Calculated properties

plutonium platinum silicide (PuPt$_2$Si$_2$) (space group P4/nmm)
functional: r2SCAN
largest magnetic moment from the spin density integrated over an atomic sphere: 4.94 μB

manganese antimonide (Mn$_5$Sb) (space group Cmmm)
functional: r2SCAN
μ$_{0M}$: 0.38 T
spin polarisation at the Fermi level: -24 %

Ba$_3$Sr$_2$Pt$_2$ intermetallic (space group C2/m)
functional: r2SCAN
ratio of absorption cross-section to particle volume for a small sphere suspended in water at wavelengths of 400 to 700 nm: 34 μm²/μm³
ratio of absorption cross-section to particle volume for a small sphere suspended in water at wavelengths of 700 to 1350 nm: 7.6 μm²/μm³

Li$_4$SiSe$_4$ (space group Cmcm)
functional: r2SCAN shifted to the HSE06 gap
n(0): 2.15
optical permittivity ε$_{opt}$: 4.61
index of refraction n for 589 nm light: 2.24
optical anisotropy Δn in the long-wavelength limit: 0.039
Δn at 589 nm: 0.046
V$_d$: 17

VCuAu intermetallic (space group P4/nmm)
functional: r2SCAN
largest magnetic moment from the spin density integrated over an atomic sphere: 1.28 μB

Na2LiSc3Se6 (space group C2/m)
functional: r2SCAN with spin–orbit coupling
valence-band spin splitting: 0.00 meV
spin-splitting coefficient α$_{VB}$: 0.00 eV Å
spin-splitting energy ΔE (CB): 0.00 meV
CB spin-splitting coefficient α: 0.00 eV Å

scandium copper carbide (Sc$_4$CuC$_2$) (space group Cmcm)
functional: r2SCAN
fractional change in magnetic moment per fractional change in volume: 0.54
bulk modulus of elasticity: 108 GPa

actinium molybdenum oxide (AcMoO$_3$) (space group Imma)
functional: r2SCAN+U
Mo–O nearest-neighbor distance: 2.11 Å
Ac–O nearest-neighbor distance: 2.49 Å